First-principles data

NbAu2Co (P4/mmm), on the lattice of NbIr2Co by optB86b-vdW+SOC => magnetic moment 0.0 μB per atom
H2MnO2 (C2/m), -3% biaxial strain in the (001) plane by LDA+U => largest spin moment on one atom 4.489 μB; vs experimental value: unstrained H2MnO2 (trigonal, P-3m1): ordered moment = 4.9 μB (for Mn, 4.2 K)
Sn4Se5 (I4/m), shear strain of +1.5% between the [100] and [001] directions by DFT (PBEsol) => theoretical band gap 0.0 eV
UAgGa (P6_3/mmc) by DFT-LDA => magnetic moment 0.8 μB per atom